With LAK on r2SCAN geometries, we obtain for a Zn atom (bonded to 4 O; 3.47 Å from the defect) at interstitial H (charge +1; as a hydroxyl; nearest metals Zn at 2.3 Å, Ga at 2.4 Å, Zn at 2.8 Å, Zn at 2.9 Å and Zn at 3.1 Å) in low-density non-crystalline InGaZnO4 (mass density 5.53 g/cm³) (remark: such values missed their lab check; a learned potential made the glass) a ⁶⁷Zn quadrupole coupling C_Q (eQV_zz/h) of -18.5 MHz.